{"formula": "Zr4CB3", "sg": "P2/m, #10", "xc": "MACE-MPA-0 (machine-learned potential)", "cell volume per atom [Å³/atom]": 14.0}
{"formula": "In3GaAsP3", "sg": "Pm", "xc": "PET-OMAD-S+D3(BJ) (machine-learned potential)", "cell volume per atom [Å³/atom]": 23.9}